| Formula | System | Method | Vertical rise Δz of Al at 81.45 fs [Å] | Vertical rise Δz of Al at 102.83 fs [Å] | Vertical rise Δz of Al at 125.72 fs [Å] |
|---|---|---|---|---|---|
| F/Al(100) at a coverage of 0.8 atoms/nm² | recoil ejection of Al from the surface, outward kick perpendicular to the surface on the Al atom (8 Al-Al plus 1 Al-F surface bonds, 1.16 Å below the top atom), 1.27 nm² supercell at 0 K, one trajectory after 4.996 eV recoil | r2SCAN molecular dynamics | 3.51 | 4.07 | 4.56 |